DFT results

| compound | symmetry | case | method | result |
|---|---|---|---|---|
| rhombohedral In$_{6}$MoO$_{12}$ | R$\bar{3}$ | - | DFT-PBEsol | density 6.929 g/cm³; mean distance to the nearest neighbour 2.021 Å; lattice constant a 9.516 Å; lattice constant c 8.955 Å; mean distance from the Mo site to its 6 nearest neighbours 1.926 Å |
| pyrochlore Nd$_{2}$Ir$_{2}$O$_{7}$ | - | biaxial ε$_{∥}$ = +4.5%, (001) plane | DFT-PBE | density 8.839 g/cm³; mean distance to the nearest neighbour 2.119 Å; shortest distance from Nd to its first shell of neighbours 2.291 Å; longest distance from Nd to its first shell of neighbours 2.605 Å; strain normal to the (001) plane -4.243 % |
| In3AlGaN2Sb3 | Cm | - | DFT-PBE | density 5.801 g/cm³; mean distance to the nearest neighbour 2.282 Å; lattice constant a 21.18 Å; lattice constant b 4.014 Å; lattice constant c 5.840 Å; β of the conventional cell 105.8 ° |
| GeHf2N4 | Pm | - | DFT-PBE | density 7.626 g/cm³; mean distance to the nearest neighbour 1.959 Å; lattice constant a 8.158 Å; lattice constant b 3.386 Å; lattice constant c 8.614 Å; β of the conventional cell 117.2 ° |
| Y2In3BAs6 | Cm | - | DFT-PBE | density 5.066 g/cm³; mean distance to the nearest neighbour 2.512 Å; lattice constant a 15.10 Å; lattice constant b 4.240 Å; lattice constant c 10.14 Å; β of the conventional cell 97.27 ° |
| monoclinic Ge$_{3}$Bi$_{2}$Se$_{3}$Te$_{3}$ | C2/m | - | DFT-PBEsol | density 6.899 g/cm³; mean distance to the nearest neighbour 2.824 Å; lattice constant a 13.20 Å; lattice constant b 5.812 Å; lattice constant c 8.400 Å; β of the conventional cell 110.4 ° |
| trigonal Ge$_{2}$Al$_{2}$S$_{5}$ | P$\bar{3}$m1 | - | rev-vdW-DF2 | density 3.490 g/cm³; mean distance to the nearest neighbour 2.516 Å; lattice constant a 3.619 Å; lattice constant c 15.08 Å; mean distance from the Al site to its 3 nearest neighbours 2.351 Å |
| monoclinic LaTi$_{2}$ScO$_{6}$ | Cm | - | DFT-PBEsol | density 5.201 g/cm³; mean distance to the nearest neighbour 2.012 Å; lattice constant a 5.624 Å; lattice constant b 5.459 Å; lattice constant c 7.818 Å; β of the conventional cell 92.19 ° |